Simulation summary

Crystal & System & Functional & Shortest bond of F (at its best place at the wall) [Å] & Bader charge of F (at its best place at the wall) [e] & Shortest bond of F (in its preferred domain) [Å] & Bader charge of F (in its preferred domain) [e] \\
\hline
F substituting for N at the 180° domain wall on (10$\bar{1}$0) in wurtzite GaN & zigzag IDB*, defect charge +2 e, 1 defect/99 Å² of domain wall & r2SCAN+rVV10 & 2.11 & -0.83 & 2.17 & -0.83 \\